Simulation summary

crystal, space group, theory, result
Fe3Ga5O12, P21, r²SCAN, ρ 5.68 g/cm3; signed distance to the hull of all other phases (positive above) 25 meV per atom; cohesive energy Ec 5.03 eV atom⁻¹
Ni5HfO4(BO3)2, Pnma, r2SCAN+U, ρ 6.17 g/cm3; signed distance to the hull of all other phases (positive above) -2 meV per atom
Cu2Mo2Te5, P312, r2SCAN+rVV10, ρ 7.38 g/cm3; signed distance to the hull of all other phases (positive above) 23 meV per atom; cohesive energy Ec 3.85 eV atom⁻¹; DOS at the Fermi level 0.12 per eV per atom
CuMgMo2N3, P-6m2, r²SCAN, ρ 7.07 g/cm3; signed distance to the hull of all other phases (positive above) 207 meV per atom; cohesive energy Ec 5.02 eV atom⁻¹; DOS at the Fermi level 0.39 per eV per atom